First-principles data

| Crystal | Space group | System | Method | Remark | Result | observed |
|---|---|---|---|---|---|---|
| Ti2MoAl | P4/mmm, no. 123 | - | WC | - | electronic DOS in a window of about ±0.2 eV centered on the Fermi energy 0.660 states/eV per atom; average electron speed at the Fermi level 3.566 10⁵ m/s | - |
| GeHfO4 | P21/c | - | PBEsol | doubtful: two programs disagree under PBEsol | total (electronic + ionic) dielectric constant 32.0 | - |
| Pd3Cu5 | Cmmm, no. 65 | +2.4% uniaxial deformation along [001] | MEAM (force field) | - | total energy per atom referenced to zero strain 1.593 meV/atom; uniaxial tensile stress (negative in compression) 1.760 GPa | - |
| BNbO4 | F-43m, no. 216 | - | PBEsol | - | ΔEf -2.58 eV/atom | - |
| Ag | Fm-3m | +1.5% biaxial strain in the (111) plane | HSEsol | - | electronic DOS in a window of about ±0.2 eV centered on the Fermi energy 0.236 states/eV per atom; average electron speed at the Fermi level 16.15 10⁵ m/s | - |
| ordered Mg0.4Cd0.6S | R-3m, no. 166 | - | DD-PBE0 | - | theoretical lowest direct bandgap 2.444 eV | - |
| ordered In0.5Ga0.5P0.5Sb0.25As0.25 | P2, no. 3 | - | r2SCAN | - | softest optical mode frequency at q = 0 (negative if unstable) 58.08 cm-1 | - |
| YZnPO | R-3m, no. 166 | [1-100]–[11-20] shear strain: +2.25% | HISS | - | theoretical lowest direct bandgap 2.283 eV; total energy per atom referenced to zero strain 1.728 meV/atom; stress in shear 1.504 GPa | - |
| SrLa | P4/nmm, no. 129 | - | LDA | - | theoretical energy band gap 0.00 eV | - |
| Co3TlAl2 | P4/mmm, no. 123 | - | HSE12 | - | theoretical energy band gap 0.00 eV | - |
| Hf2PtAu | Cmmm, no. 65 | - | OFR2 | - | electronic DOS in a window of about ±0.2 eV centered on the Fermi energy 0.844 states/eV per atom; average electron speed at the Fermi level 4.703 10⁵ m/s | - |
| Na2GeBrCl3 | Amm2, no. 38 | - | HISS | - | hole effective mass mh* harmonically averaged over directions 1.660 mₑ; highest Γ-point phonon frequency of the simulation cell 215.1 cm-1 | - |
| MoFeIr2 | I-4m2, no. 119 | - | r2SCAN | - | atomic volume 13.5 Å³ per atom | - |
| Tl2HgSiSe4 | I-42m | +3% biaxial strain in the (100) plane | HSE06 | - | theoretical lowest direct bandgap 1.623 eV; total energy per atom referenced to zero strain 8.228 meV/atom; mean in-plane normal stress in the tension-positive convention 1.513 GPa | - |
| Pb4HgS5 | I4, no. 79 | - | PBEsol | - | atomic volume 24.7 Å³ per atom | - |
| baddeleyite titanium dioxide | - | [100]–[010] shear strain: +1.5% | DD-r²SCANH | - | theoretical energy band gap 3.98 eV | unstrained TiO2 (phase not stated): band gap 3.2 eV (bulk) |